Computed values

In2Al2As3Sb (R3m), on the lattice of In2Al2P3Sb / r2SCAN / mean distance to the nearest neighbour 2.489 Å / mean distance from the As site to its 4 nearest neighbours 2.503 Å